Simulation summary

r2SCAN+rVV10 run on BH3 adsorbed on bare Ir(111), coverage 0.98 per nm², intact (remark: this method missed its lab check; at best metastable, as a reacted form is lower in r2SCAN+rVV10) finished: adsorption energy relative to ½ B₂H₆ = -1.88 eV
r2SCAN+rVV10 run on bare C54-TiSi2(001), surface Ti atom (bonded to 8 Si, and to Cl of the adsorbate; level with the adsorbate-free surface's top heavy atom; one of 3 alike) beside intact adsorbed Si2Cl6, coverage 0.64 per nm² (remark: the thin slab distorts; the surface is metastable, as it has a lower form; partly dissociated, with a bond stretched by over 18%; at best metastable, as a reacted form is lower; a bond of the surface opens) finished: smallest bonded Ti–Si distance = 2.60 Å, maximum Ti–Si bond length = 2.84 Å, Ti–Cl(ads) bond length = 2.64 Å
r2SCAN+rVV10//rev-vdW-DF2 run on the reaction CHCCHCCHCO* → CHCCHCCH* + CO* on Ru(0001) (remark: not checked against measurements) finished: surface reaction energy ΔE, each adsorbate in its own cell = -0.23 eV
r2SCAN + T-matrix and Boltzmann transport run on gallium arsenide, point defect Bᵢ, q = +1, n_def = 1 × 10²⁰ cm⁻³, no scattering by free carriers (remark: this method missed its lab check on dopants that give free carriers; the defect's scattering is probably a little low) finished: mode-averaged phonon-defect scattering rate at 0.5 THz with only the interatomic force constants (IFCs) perturbed = 0.045 ns⁻¹, mode-averaged phonon-defect scattering rate at 1 THz with only the interatomic force constants (IFCs) perturbed = 1.3 ns⁻¹, mode-averaged phonon-defect scattering rate at 1.5 THz with only the interatomic force constants (IFCs) perturbed = 35 ns⁻¹, mode-averaged phonon-defect scattering rate at 2 THz with only the interatomic force constants (IFCs) perturbed = 78 ns⁻¹, mode-averaged phonon-defect scattering rate at 3 THz with only the interatomic force constants (IFCs) perturbed = 62 ns⁻¹, mode-averaged phonon-defect scattering rate at 4 THz with only the interatomic force constants (IFCs) perturbed = 77 ns⁻¹